Simulation summary

With r2SCAN, we obtain for lead zirconium sulfide (PbZrS₃) (Pm3̄m) a computed electronic band gap of 0.85 eV.
Calculations on In₃AlAs₂Sb₂ (P3m1) with HSE06 yield a computed electronic band gap of 0.00 eV.
With r2SCAN, we obtain for the Ni-Au-Cu-Sn compound Ni₃AuCu₂Sn₂ (Amm2) a computed electronic band gap of 0.00 eV.
Calculations on Mg4Hg2STe5 (P3m1) (at 2 GPa) with HSE06 yield a computed electronic band gap of 0.00 eV.
Calculations on SrCaPtCuAl₄ (C2) (Amm2 ordered phase) with HSE06 yield a computed electronic band gap of 0.00 eV.
Calculations on the Ru-Cu-Al compound RuCu₃Al₅ (I4̄m2) (+2.4% uniaxial strain parallel to [100]) with HSE06 yield a computed electronic band gap of 0.00 eV.
Calculations on a nanosheet of cadmium bromide (CdBr₂) with LDA yield a computed electronic band gap of 3.23 eV.
With r2SCAN, we obtain for CaZrSO₆ (P312) a computed electronic band gap of 2.83 eV.